{"formula": "Cu3Au-type Ir₃Ti", "case": "point defect V_Ti×, Ti-rich limit", "xc": "r2SCAN", "ΔE_f [eV]": 5.85}